With B2GP-PLYP-D3(BJ)//ωB97X-D3(BJ), we obtain for the gas-phase dissociation ZnCl(OEt) → ZnCl + OEt (remark: not checked against measurements; a structure keeps a stray imaginary mode) a bond dissociation energy D_0 of 3.52 eV.
Calculations on a substitutional chlorine impurity at the arsenic site (ClAs) in zinc-blende gallium arsenide [F-43m] (charge +1, spin 1/2, about C3v symmetry, nucleus: As with 4 Ga at 2.44 to 2.45 Å, 10.19 Å from the atom with the most spin, mean of 3 alike) with r2SCAN on HSE06 geometries (remark: this charge is never the stable one) yield a ⁷⁵As nuclear quadrupole coupling constant of -3.95 MHz and a N↑ − N↓ in the atom's Voronoi cell of 0.003 electrons.
Calculations on an O atom (bonded to 4 Zn; 3.58 Å from the defect) at an O vacancy (charge 0; the missing O was bonded to 1 In and 3 Zn; nearest metals Zn at 1.6 Å, Zn at 1.7 Å, In at 2.2 Å, Zn at 2.6 Å and Zn at 3.1 Å) in amorphous In-Zn-O with In:Zn = 1:5 with DFT (r2SCAN) (remark: such values missed their lab check; a learned potential made the glass) yield a C_Q(¹⁷O) of 2.67 MHz and a quadrupole asymmetry parameter η of 0.71.
With detailed balance with unit sticking on rev-vdW-DF2, we obtain for cyclo[CH2CH2CH2CH2CH2CH2CHCH] adsorbed on Ir(211) (remark: this method missed its lab check on binding energies) a lg(k_des/s⁻¹) at T = 200 °C of -7.0, a lg(k_des/s⁻¹) at T = 300 °C of -2.7 and a lg(k_des/s⁻¹) at T = 400 °C of 0.4.
With DFT (r2SCAN), we obtain for the magnesium–tin complex (MgZn–SnZn) in wurtzite zinc oxide (charge +2) (remark: such values missed their lab check) an initial-state O 1s core-level shift ΔE_B with respect to the perfect crystal for the atom at 1.2 Å from the defect centre of 1.81 eV, an initial-state O 1s core-level shift ΔE_B with respect to the perfect crystal for the atom at 2.0 Å from the defect centre of 0.79 eV, a mean initial-state O 1s binding energy shift of 2 atoms at 2.6 Å from the defect centre, relative to the pristine crystal of 1.88 eV, a mean initial-state O 1s binding energy shift of 2 atoms at 3.1 Å from the defect centre, relative to the pristine crystal of 0.41 eV, an initial-state O 1s core-level shift ΔE_B with respect to the perfect crystal for the atom at 3.4 Å from the defect centre of 1.86 eV and an initial-state O 1s core-level shift ΔE_B with respect to the perfect crystal for the atom at 4.5 Å from the defect centre of 0.63 eV.
Calculations on a Zn atom (bonded to 4 O; 2.42 Å from the defect) at an O vacancy holding one H (charge -1; as H on metal; the missing O was bonded to 1 Ga and 3 Zn; nearest metals Ga at 1.5 Å, Zn at 1.7 Å, Zn at 1.8 Å, Zn at 2.0 Å and Ga at 3.3 Å) in amorphous Ga-Zn-O with Ga:Zn = 1:1 with LAK on r2SCAN geometries (remark: such values missed their lab check; a learned potential made the glass; metals trap two of the electrons, and in HSE06 such forms are almost never as stable as charge +1) yield a ⁶⁷Zn C_Q of 20.7 MHz.
Calculations on polar o-Hf0.5Zr0.5O2 with 6.25% of the cations replaced by C (stress-free, one quasi-random Hf15Zr15C2O64 cell) with r2SCAN+rVV10 yield a direction-averaged clamped-strain static permittivity of 21.5, a static k value along the long a-axis at fixed strain of 19.3, a strain-clamped static dielectric constant ε_bb of 21.8 and a static dielectric constant along the polar c axis at fixed strain of 23.3.
With r2SCAN+rVV10, we obtain for the band of the umbrella of SiH3 bonded to Si (one mode per cell) at the reacting site after the step SiH4(g) → SiH3* + H* (at two bonded surface atoms (bare Si and bare Si)) on Si(110) surface with all other sites capped by H (1.3 nm² cell) (remark: the product may have lower forms) a harmonic normal-mode frequency of 865 cm-1 and a vibrational wavenumber in the harmonic approximation with hydrogen exchanged for deuterium of 641 cm-1.
Calculations on the adsorbate reaction BF* + H* ⟶ HF* + B* on the (110) surface of molybdenum with RPBE//rev-vdW-DF2 (remark: not checked against measurements) yield a reaction energy with each species adsorbed separately of 2.01 eV.
Calculations on the surface step SiF2N(CH3)2(ads) → N(CH3)2(ads) + SiF2(ads) on CsCl-structured RuSi(110) with mixed Ru/Si termination with optB88-vdW//rev-vdW-DF2 (remark: not checked against measurements) yield a reaction energy with each species adsorbed separately of 0.87 eV.
With r2SCAN ΔSCF on r2SCAN+rVV10 geometries, we obtain for a C atom (in C2H5Zn; bonded to 2 H, C and Zn) of the adsorbed product of the step ZnEt2 → ZnEt* + Et* on bare (0001)-oriented ruthenium surface (coverage 0.99 per nm²) (remark: not checked against measurements; the product may have lower forms) an initial-state part of the C 1s shift (relative to C bonded to 2 H, C and Zn in gaseous ZnEt2, after adding the adsorbate-free surface's work function) of 0.67 eV.
With HSE06 ΔSCF on r2SCAN+rVV10 geometries, we obtain for a Cl atom (bonded to Zn, and to Zn of the surface) of intact adsorbed ZnCl2 on amorphous InGaZnO4 with 6.9 OH per nm² (coverage 0.86 per nm²) (remark: its lab check passed, but had no case like this; one small patch, and a learned potential made the glass; the surface is metastable, as it has a lower form; a bond of the surface opens) a binding energy E_b of the chlorine 2p3/2 level with respect to the vacuum level of the surface without adsorbates (calibrated to one measured line) of 203.98 eV.